ordered Cd₀.₅Zn₀.₅Te (P3m1), at 3 gigapascals
functional: DFT (PBE)
atomic volume: 31 Å^3/atom